Computed values

A neutral Fe vacancy (V<sub>Fe</sub>) in GaCoFeTi (F-43m, no. 216) (32-atom supercell) was studied in MS-PBEl, where its electronic DOS in a window of about ±0.4 eV centered on the Fermi energy equals 0.324 states/eV per atom.
The (001) surface of CoGa2 (Cmcm) (12.1 Å film) was studied in DFT-LDA, where its electronic DOS in a window of about ±0.2 eV centered on the Fermi energy equals 0.558 states/eV per atom.